First-principles data

When a C atom (in a molecule with no bond to the surface; bonded to 3 H and C; one of 3 alike) of intact adsorbed dicobalt hexacarbonyl tert-butylacetylene on α-cristobalite SiO2(101) with 4.9 single silanols per nm² (coverage 0.61 per nm²) is calculated with HSE06 ΔSCF on r²SCAN+rVV10 geometries (remark: its lab check passed, but had no case like this), the core-level C 1s binding energy (from the vacuum level of the adsorbate-free surface, calibrated to one measured line) is 289.81 eV.
We ran PBEsol ΔSCF on r²SCAN+rVV10 geometries on a C atom (in C2H6Al; bonded to 3 H and Al) of the adsorbed product of the step AlMe3 → AlMe2* + Me* on adsorbate-free wurtzite-type ZnO(10-10) (adsorbed at a surface density of 0.75 × 10¹⁴ per cm²) (remark: its lab check passed, but had no case like this; the product may have lower forms) and found that its core-level C 1s binding energy (from the vacuum level of the adsorbate-free surface, calibrated to one measured line) is 288.70 eV.
When a C atom (bonded to 3 H and C; 6.6 Å above the adsorbate-free surface's top heavy atom) of intact adsorbed Si(OEt)4 on bare Cu(111) surface (adsorbed at a surface density of 0.67 × 10¹⁴ per cm²) is calculated with RPBE ΔSCF on r²SCAN+rVV10 geometries (remark: its lab check passed, but had no case like this; a charge-transfer final state, so the main line may lie higher), the core-level C 1s binding energy (from the Fermi level, calibrated to one measured line) is 286.37 eV.
We ran PBEsol ΔSCF on r²SCAN+rVV10 geometries on a C atom (in C11H20O2; bonded to 4 C; C-C 1.53 to 1.57 Å) of reacted 2,2,6,6-tetramethyl-3,5-heptanedione (enol) (inserted into a surface Si-N bond) on amorphous Si3N4 with 4.3 NH2 and 4.3 NH per nm² (coverage 0.43 per nm²) (remark: its lab check passed, but had no case like this; one small patch, and a learned potential made the glass; the surface is metastable, as it has a lower form; other products may be lower) and found that its core-level C 1s binding energy (from the vacuum level of the adsorbate-free surface, calibrated to one measured line) is 289.15 eV.
When a C atom (in a molecule with no bond to the surface; bonded to 3 H and N; one of 10 alike) of intact adsorbed Ta(NMe2)5 on hydroxylated α-Al2O3(0001) surface with 15.3 bridging OH groups per nm² (adsorbed at a surface density of 0.73 × 10¹⁴ per cm²) is calculated with r²SCAN ΔSCF on r²SCAN+rVV10 geometries (remark: its lab check passed, but had no case like this), the core-level C 1s binding energy (from the vacuum level of the adsorbate-free surface, calibrated to one measured line) is 289.86 eV.
When a C atom (bonded to 3 H and N; C-N 1.45 Å; one of 6 alike) of intact adsorbed Sn(NMe2)4 on Si(100)-(2×1):F with F–Si–Si–F dimers (adsorbed at a surface density of 0.85 × 10¹⁴ per cm²) is calculated with PBEsol ΔSCF on r²SCAN+rVV10 geometries (remark: its lab check passed, but had no case like this; at best metastable, as a reacted form is lower), the core-level C 1s binding energy (from the vacuum level of the adsorbate-free surface, calibrated to one measured line) is 291.83 eV.
When a C atom (bonded to 3 H and N) of intact adsorbed MeNH2 on Ru(0001), with a quarter layer of O in hcp hollows (2×2) (coverage 0.99 per nm²) is calculated with PBEsol ΔSCF on r²SCAN+rVV10 geometries (remark: its lab check passed, but had no case like this), the core-level C 1s binding energy (from the Fermi level, calibrated to one measured line) is 285.55 eV.
We ran r²SCAN ΔSCF on r²SCAN+rVV10 geometries on a C atom (in C6H16NSi; bonded to 3 H and C; C-C 1.53 Å) of reacted SiH3(NiPr2) (split into C6H16NSi (on Al and N) and H (on Al)) on bare AlN(10-10) (coverage 1.08 per nm²) (remark: its lab check passed, but had no case like this; other products may be lower) and found that its core-level C 1s binding energy (from the vacuum level of the adsorbate-free surface, calibrated to one measured line) is 290.00 eV.
We ran HSE06 ΔSCF on r²SCAN+rVV10 geometries on a C atom (in C2H6N; bonded to 3 H and N; one of 2 alike) of reacted Sn(NMe2)4 (split into C6H18N3Sn (on Ge and Si) and C2H6N (on Si)) on adsorbate-free (100) surface of Si0.5Ge0.5 with p(2×2)-ordered tilted dimers (adsorbed at a surface density of 0.82 × 10¹⁴ per cm²) (remark: its lab check passed, but had no case like this; one random arrangement of the alloy; other products may be lower) and found that its core-level C 1s binding energy (from the vacuum level of the adsorbate-free surface, calibrated to one measured line) is 290.34 eV.
When a C atom (bonded to 3 C) of intact adsorbed Ru(EtCp)2 on bare (010) surface of NiSi (space group Pnma, b < a and b < c) (adsorbed at a surface density of 0.44 × 10¹⁴ per cm²) is calculated with RPBE ΔSCF on r²SCAN+rVV10 geometries (remark: its lab check passed, but had no case like this; the thin slab distorts; the surface is metastable, as it has a lower form; partly dissociated, with a bond stretched by over 18%), the core-level C 1s binding energy (from the Fermi level, calibrated to one measured line) is 284.02 eV.
When a surface C atom (bonded to 3 C, and to C of the adsorbate; 0.1 Å above the adsorbate-free surface's top heavy atom) beside intact adsorbed acetic acid on diamond(100)-2×1, clean, symmetric-dimer model (adsorbed at a surface density of 0.99 × 10¹⁴ per cm²) is calculated with PBEsol ΔSCF on r²SCAN+rVV10 geometries (remark: a lower magnetic state wasn't used; at best metastable, as a reacted form is lower), the core-level C 1s binding energy (from the vacuum level of the adsorbate-free surface, calibrated to one measured line) is 290.48 eV and the core-level C 1s binding-energy shift (relative to the substrate's own line) is -0.59 eV.
When a C atom (bonded to H and 2 C, and to Rh of the surface; one of 3 alike) of intact adsorbed Pt(MeCp)Me3 on bare Rh(111) surface (adsorbed at a surface density of 1.01 × 10¹⁴ per cm²) is calculated with PBEsol ΔSCF on r²SCAN+rVV10 geometries (remark: its lab check passed, but had no case like this; partly dissociated, with a bond stretched by over 18%), the core-level C 1s binding energy (from the Fermi level, calibrated to one measured line) is 283.88 eV.
When a C atom (bonded to H and 2 C, and to Mo of the surface; one of 2 alike) of intact adsorbed CpH on bare Mo(110) surface (adsorbed at a surface density of 0.89 × 10¹⁴ per cm²) is calculated with PBEsol ΔSCF on r²SCAN+rVV10 geometries (remark: its lab check passed, but had no case like this), the core-level C 1s binding energy (from the Fermi level, calibrated to one measured line) is 284.53 eV.
We ran PBEsol ΔSCF on r²SCAN+rVV10 geometries on a C atom (bonded to 3 H and Si; one of 3 alike) of intact adsorbed SiMe3(OH) on amorphous HfO2 with 6.7 OH per nm² (coverage 0.84 per nm²) (remark: its lab check passed, but had no case like this; one small patch, and a learned potential made the glass) and found that its core-level C 1s binding energy (from the vacuum level of the adsorbate-free surface, calibrated to one measured line) is 288.78 eV.
We ran r²SCAN ΔSCF on r²SCAN+rVV10 geometries on a C atom (in C6H14N; bonded to 3 H and C; one of 4 alike) of the adsorbed product of the step SiH3(NiPr2) → SiH3* + NiPr2* on GaAs(110) (clean surface) (adsorbed at a surface density of 0.74 × 10¹⁴ per cm²) (remark: its lab check passed, but had no case like this; the product may have lower forms) and found that its core-level C 1s binding energy (from the vacuum level of the adsorbate-free surface, calibrated to one measured line) is 288.98 eV.
When a C atom (bonded to H and 2 C, and to Ta of the surface; C-C 1.49 Å, C-surface Ta 2.29 Å; one of 2 alike) of intact adsorbed benzene on clean, distorted cubic TaN(100) surface (adsorbed at a surface density of 0.65 × 10¹⁴ per cm²) is calculated with RPBE ΔSCF on r²SCAN+rVV10 geometries (remark: its lab check passed, but had no case like this; the thin slab distorts; the surface is metastable, as it has a lower form; the slab is probably too thin, so it may be 0.4 eV off), the core-level C 1s binding energy (from the Fermi level, calibrated to one measured line) is 284.18 eV.
We ran PBEsol ΔSCF on r²SCAN+rVV10 geometries on a C atom (bonded to O and 2 C, and to 2 Ta of the surface) of intact adsorbed acetylacetone (enol) on bare Ta(110) surface (adsorbed at a surface density of 0.81 × 10¹⁴ per cm²) (remark: its lab check passed, but had no case like this) and found that its core-level C 1s binding energy (from the Fermi level, calibrated to one measured line) is 285.93 eV.
We ran RPBE ΔSCF on r²SCAN+rVV10 geometries on a C atom (in C2H5; bonded to 3 H and C, and to W of the surface; one of 2 alike) of the adsorbed product of the step ZnEt* → Zn* + Et* (earlier: ZnEt2 dissociates at its bond to Et) on bare W(110) (coverage 0.88 per nm²) (remark: its lab check passed, but had no case like this; the product may have lower forms) and found that its core-level C 1s binding energy (from the Fermi level, calibrated to one measured line) is 285.12 eV.
We ran PBEsol ΔSCF on r²SCAN+rVV10 geometries on a C atom (bonded to 3 H and N; one of 2 alike) of intact adsorbed SiMe3(NMe2) on clean In2O3(111) (bixbyite, space group Ia-3) (adsorbed at a surface density of 0.56 × 10¹⁴ per cm²) (remark: its lab check passed, but had no case like this) and found that its core-level C 1s binding energy (from the vacuum level of the adsorbate-free surface, calibrated to one measured line) is 291.31 eV.
We ran LAK ΔSCF on r²SCAN geometries on a C atom (bonded to 6 Ti at 2.01 to 2.16 Å; 4.1 Å from the defect's centre; 2.0 Å into the electrode from the electrode's outer plane) at F on C's site (2.1 Å into the electrode from the electrode's outer plane) in a stack of (001)-oriented monoclinic HfO2 between (001)-oriented Ti3AlC electrodes (remark: atoms' shifts narrowly missed their lab check; one small model of the interface; includes a wider rearrangement of the stack; the stack's own moments are left out) and found that its core-level C 1s binding energy (from the Fermi level, calibrated to one measured line) is 282.12 eV and its core-level C 1s binding-energy shift (relative to the mean line inside the electrode without the defect) is 0.11 eV.
We ran r²SCAN ΔSCF on r²SCAN+rVV10 geometries on a C atom (in C4H13N2OTi; bonded to 3 H and N; one of 4 alike) of the adsorbed product of the step O-Ti(NMe2)3* + OH → O-Ti(NMe2)2(OH)* + NMe2 (earlier: Ti(NMe2)4 binds at O-H and loses NMe2 as HNMe2) on hydroxylated anatase TiO2(001), with 4.7 terminal OH per nm² (coverage 0.78 per nm²) (remark: its lab check passed, but had no case like this; the real surface's full reconstruction is left out; the product may have lower forms) and found that its core-level C 1s binding energy (from the vacuum level of the adsorbate-free surface, calibrated to one measured line) is 290.50 eV.
When a C atom (in CO; bonded to O, and to 3 Pd of the surface) of the adsorbed product of the step CoCp(CO)2 → Co(C5H5)(CO)* + CO* on bare Pd(111) surface (adsorbed at a surface density of 0.95 × 10¹⁴ per cm²) is calculated with PBEsol ΔSCF on r²SCAN+rVV10 geometries (remark: its lab check passed, but had no case like this; may be in another magnetic state; the product may have lower forms), the core-level C 1s binding energy (from the Fermi level, calibrated to one measured line) is 285.73 eV.
We ran PBEsol ΔSCF on r²SCAN+rVV10 geometries on a C atom (in C4O4W; bonded to O and W; one of 4 alike) of the adsorbed product of the step W(CO)5* → W(CO)4* + CO* (earlier: W(CO)6 dissociates at its bond to CO) on bare Al(111) surface (adsorbed at a surface density of 0.91 × 10¹⁴ per cm²) (remark: its lab check passed, but had no case like this; the product may have lower forms) and found that its core-level C 1s binding energy (from the Fermi level, calibrated to one measured line) is 285.96 eV.
We ran PBEsol ΔSCF on r²SCAN+rVV10 geometries on a C atom (in C8H25HfN4; bonded to 3 H and N; C-N 1.45 Å; one of 4 alike) of reacted Hf(NMe2)4 (turned into C8H26HfN4O (with H2O from the slab, on Ge and O)) on Ge(100)-(2×1), with one OH and one H on each dimer, and every OH on the same side of the row (coverage 0.78 per nm²) (remark: its lab check passed, but had no case like this; other products may be lower) and found that its core-level C 1s binding energy (from the vacuum level of the adsorbate-free surface, calibrated to one measured line) is 289.75 eV.